Within r2SCAN on r2SCAN+rVV10 geometries, a surface Cu atom (bonded to 9 Cu, and to In of the adsorbate; level with the adsorbate-free surface's top heavy atom; one of 3 alike) beside intact adsorbed InMe3 on bare Cu(111) (coverage 1.14 per nm²) (remark: at best metastable, as a reacted form is lower) is found to have a Bader charge on Cu in the ground state of -0.02 e and an atoms-in-molecules (AIM) charge on Cu with the core vacancy present and its charge counted of 0.48 e.